Calculated properties

DFT-PBEsol run on In2Ga2AlAs3P2 (Cm) finished: hole mass (harmonic mean over directions) = 0.116 m_e, shear modulus (Hill average) = 37.29 GPa, Young's modulus (Hill average) = 94.75 GPa, highest zone-centre vibration of the computed cell = 403.5 cm⁻¹, energy of mixing from In2Ga2AlP5 and In2Ga2AlAs5 in the Imm2 structure = 6.367 meV/atom, Poisson's ratio (Hill average) = 0.271
DFT (r2SCAN) run on BaIn2SnO6 (R3) finished: hole mass (harmonic mean over directions) = 2.372 m_e
HSE06+D3(BJ) run on Au4H4SeS3 (Cm) finished: hole mass (harmonic mean over directions) = 0.348 m_e, shear modulus (Hill average) = 6.33 GPa, Young's modulus (Hill average) = 17.50 GPa, highest zone-centre vibration of the computed cell = 2535 cm⁻¹, Poisson's ratio (Hill average) = 0.382
WC run on CaGeTe2 (R-3m) finished: hole mass (harmonic mean over directions) = 0.911 m_e
DFT (r2SCAN) run on SrCa3Ge2O8 (Pm) finished: hole mass (harmonic mean over directions) = 2.311 m_e
DFT (LDA) run on GaZn2SbSO5 (P1) finished: hole mass (harmonic mean over directions) = 1.078 m_e
DFT (r2SCAN) run on CaMg3Te4 (P-43m) (remark: doubtful) finished: hole mass (harmonic mean over directions) = 0.727 m_e
hybrid DFT (HSE06) run on ScSbO3 (R3m) (remark: doubtful) finished: hole mass (harmonic mean over directions) = 1.783 m_e
r²SCAN+rVV10 run on Ge2NiF6 (P-3) (remark: doubtful) finished: hole mass (harmonic mean over directions) = 3.195 m_e
r²SCAN+D3(BJ) run on InGeSbS (P3m1) finished: hole mass (harmonic mean over directions) = 0.262 m_e
TM run on Sr3VBiO8 (R3m) (remark: doubtful) finished: hole mass (harmonic mean over directions) = 4.609 m_e
DFT-PBEsol run on LiGaC (F-43m) finished: hole mass (harmonic mean over directions) = 0.279 m_e, shear modulus (Hill average) = 125.2 GPa, Young's modulus (Hill average) = 283.6 GPa, elastic constant C11 = 339.8 GPa, elastic constant C12 = 23.17 GPa
MS1 run on MgGa2Te2Se2 (C2) finished: hole mass (harmonic mean over directions) = 0.353 m_e, energy of mixing from MgGa2Te4 and MgGa2Se4 in the I-4 structure = 12.91 meV/atom
DFT-PBEsol run on potassium azide (KN3) (R-3m) finished: hole mass (harmonic mean over directions) = 2.208 m_e, shear modulus (Hill average) = 4.79 GPa, Young's modulus (Hill average) = 13.18 GPa, elastic constant C11 = 21.85 GPa, elastic constant C12 = 9.90 GPa
DFT-PBEsol run on ScSeCl (F-43m) finished: hole mass (harmonic mean over directions) = 0.535 m_e, elastic constant C11 = 168.2 GPa, elastic constant C12 = 24.04 GPa, elastic constant C44 = -0.24 GPa, median energy of the optical transitions = 3.742 eV
DFT (r2SCAN) run on Cd3Zn2Te5 (I-4m2) finished: hole mass (harmonic mean over directions) = 0.220 m_e
DFT (r2SCAN) run on K2ScH5 (P4/mmm) finished: hole mass (harmonic mean over directions) = 2.621 m_e
MS0 run on CsRb2Au3Sb2 (R-3m) finished: hole mass (harmonic mean over directions) = 0.469 m_e
DFT-PBEsol run on Rb2CrH5 (P4/mmm) (remark: not the ground state; doubtful) finished: hole mass (harmonic mean over directions) = 6.800 m_e
rMS-RPBEl run on RbKAu4P2 (I-4) (remark: doubtful: it relaxed to a cell whose proportions differ from the given one's by over 8%) finished: hole mass (harmonic mean over directions) = 0.505 m_e
r²SCAN+D3(BJ) run on Hg3Sb2Br2 (P-1) (remark: doubtful: the gap is so narrow that the bands may be inverted) finished: hole mass (harmonic mean over directions) = 0.170 m_e
r²SCAN+D3(BJ)-ATM run on Na2Al2SSe3 (C2) (remark: doubtful) finished: hole mass (harmonic mean over directions) = 1.541 m_e
DFT (r2SCAN) run on HfPtTi2S8 (P3m1) finished: hole mass (harmonic mean over directions) = 1.357 m_e
PBEsol+D3(BJ) run on MgCdGe2P4 (I-4) finished: hole mass (harmonic mean over directions) = 0.239 m_e
DFT-PBEsol run on Li2CdSiSeSTe2 (Cm) (remark: doubtful) finished: hole mass (harmonic mean over directions) = 0.628 m_e
MGGAC run on La2HfZrN2O4 (C2) finished: hole mass (harmonic mean over directions) = 1.305 m_e
DFT-PBEsol run on SrH4O2BrCl (Cm) (remark: doubtful) finished: hole mass (harmonic mean over directions) = 2.072 m_e, longitudinal speed of sound in a polycrystal = 2.772 km/s, transverse speed of sound in a polycrystal = 1.332 km/s, elastic Debye temperature = 170.7 K
r²SCAN+D3(BJ)-ATM run on NaAgNb6O16 (C2) (remark: doubtful) finished: hole mass (harmonic mean over directions) = 3.632 m_e
hybrid DFT (HSE06) run on Cd2MnSe3 (P6_3mc) (remark: not the ground state) finished: hole mass (harmonic mean over directions) = 0.334 m_e, largest spin moment on one atom = 4.601 μB
LMBJ run on NiCN2 (R-3m) finished: hole mass (harmonic mean over directions) = 0.814 m_e, largest spin moment on one atom = 1.695 μB
DFT-PBEsol run on Li4IClBr2 (I-4) (remark: doubtful) finished: hole mass (harmonic mean over directions) = 1.805 m_e
r²SCAN+rVV10 run on AgBTe2 (I-42d) finished: hole mass (harmonic mean over directions) = 0.234 m_e